Calculated properties

Crystal	Space group	System	Method	Result
IrCoSr<sub>3</sub>O<sub>6</sub>	R-3c	-	DFT-r2SCAN	cell volume per atom 13.4 Å³ per atom
Pd<sub>3</sub>MnTi<sub>4</sub>	P4/mmm	gap: HSE06	Meep, on r2SCAN	best focus (BF) difference between two pitches on the photomask 13.5 nm; image contrast of the mask's dense lines 91.5 %